Task: estimate the HSE06 at r2SCAN's lattice result for substitutional carbon on the oxygen site (C(O)) in α-quartz silicon(IV) oxide (q = -1, point group C1).
Answer: mean distance from C to 2 Si neighbours (for the defect's C) 1.744 Å